Q: What does PBEsol give for orthorhombic RhPtZnCd (#47)?
A: The heat of formation is -0.3 eV/atom.

Q: What does r2SCAN give for orthorhombic InGa<sub>4</sub>Sb<sub>5</sub> (#44)?
A: The heat of formation is -0.2 eV/atom.

Q: What does PBEsol give for NaK4NBr2 (R-3m)?
A: The heat of formation is -0.6 eV/atom.

Task: estimate the SCAN result for orthorhombic YVO<sub>4</sub> (#63) (remark: doubtful: it includes the strain energy of another functional's geometry).
Answer: heat of formation -3.3 eV/atom

Task: estimate the rev-vdW-DF2 result for monoclinic Ca<sub>5</sub>SeS<sub>3</sub>Te (#8) (remark: doubtful: it includes the strain energy of another functional's geometry).
Answer: heat of formation -2.1 eV/atom

Q: What does AM05 give for monoclinic PbZn<sub>3</sub>Se<sub>2</sub>Te<sub>2</sub> (#6)?
A: The heat of formation is -0.3 eV/atom.

Q: What does MACE-MPA-0 (machine-learned potential) give for Al2SSeTe (No. 9)?
A: The heat of formation is -0.8 eV/atom.

Q: What does HSE06 give for AuNSr6 (No. 12)?
A: The heat of formation is -0.3 eV/atom.

Task: estimate the HSE06+D3(BJ) result for monoclinic HfZrPt<sub>2</sub>S<sub>6</sub>Se<sub>2</sub> (#8).
Answer: heat of formation -1.2 eV/atom

Task: estimate the LDA result for hexagonal Li<sub>2</sub>Ba<sub>2</sub>PAs (#187).
Answer: heat of formation -1.0 eV/atom

Task: estimate the PET-OMat-S (machine-learned potential) result for monoclinic FeCo<sub>3</sub>Ni<sub>2</sub> (#10).
Answer: heat of formation 0.0 eV/atom

Q: What does HSE06 give for monoclinic K<sub>2</sub>Na<sub>2</sub>SiO<sub>4</sub> (#12)?
A: The heat of formation is -1.5 eV/atom.

Task: estimate the r2SCAN result for tetragonal WCu<sub>2</sub> (#139).
Answer: heat of formation 0.3 eV/atom

Task: estimate the HSE06 result for BaIn2O4 (P21/m).
Answer: heat of formation -2.0 eV/atom

Q: What does LDA give for W2N (Pmmn)?
A: The heat of formation is -0.4 eV/atom.
Experiment gives W2N (Fm-3m) a formation enthalpy of -17 kcal/mol, or -0.246 eV/atom (298 K).

Q: What does PBEsol give for orthorhombic Mg<sub>2</sub>CdO<sub>3</sub> (#71)?
A: The heat of formation is -1.6 eV/atom.

Q: What does WC give for cubic HfVW<sub>2</sub> (#216)?
A: The heat of formation is 0.0 eV/atom.

Task: estimate the r2SCAN result for cubic MgHf<sub>3</sub>P<sub>4</sub> (#221) (remark: doubtful).
Answer: heat of formation -1.2 eV/atom

Q: What does r2SCAN give for orthorhombic Nb<sub>4</sub>Mo<sub>3</sub>Ir (#47)?
A: The heat of formation is -0.3 eV/atom.

Task: estimate the HSE06 result for tetragonal LuScCu<sub>2</sub>O<sub>2</sub>Te<sub>2</sub> (#99).
Answer: heat of formation -1.9 eV/atom

Task: estimate the r2SCAN result for tetragonal Sr<sub>3</sub>BeN<sub>2</sub>O (#123).
Answer: heat of formation -1.6 eV/atom

Q: What does HSE06 give for trigonal TaNbSi<sub>2</sub>C<sub>4</sub> (#156)?
A: The heat of formation is 0.1 eV/atom.

Q: What does PET-OMAD-S (machine-learned potential) give for LiAlSe2 (P-3m1)?
A: The heat of formation is -1.0 eV/atom.

Task: estimate the PBEsol result for HgS2SeTeZn3 (No. 25).
Answer: heat of formation -0.5 eV/atom

Task: estimate the LDA result for tetragonal PbSiAs<sub>2</sub> (#122).
Answer: heat of formation 0.1 eV/atom

Task: estimate the HSE06 result for monoclinic Ba<sub>3</sub>La<sub>3</sub>AlGa<sub>2</sub>Si<sub>3</sub> (#5).
Answer: heat of formation -0.5 eV/atom

Task: estimate the r2SCAN+rVV10 result for monoclinic HfZr<sub>2</sub>O<sub>6</sub> (#8) (remark: doubtful: it includes the strain energy of another functional's geometry).
Answer: heat of formation -3.8 eV/atom

Q: What does BEEF-vdW give for triclinic PSe<sub>2</sub>S<sub>3</sub>F (#1) (remark: doubtful: it relaxed to a cell whose proportions differ from the given one's by over 8%)?
A: The heat of formation is -0.4 eV/atom.

Task: estimate the PET-OMat-S (machine-learned potential) result for trigonal LuInGa<sub>2</sub>N<sub>4</sub> (#156).
Answer: heat of formation -0.6 eV/atom

Q: What does LDA give for cubic NbAlCo<sub>4</sub> (#216) (remark: doubtful: it includes the strain energy of another functional's geometry)?
A: The heat of formation is -0.3 eV/atom.

Task: estimate the r2SCAN result for tetragonal NaCuMgSnSe<sub>4</sub> (#82).
Answer: heat of formation -0.8 eV/atom

Q: What does MACE-MPA-0 (machine-learned potential) give for orthorhombic YPt<sub>2</sub>Au<sub>3</sub> (#44)?
A: The heat of formation is -0.6 eV/atom.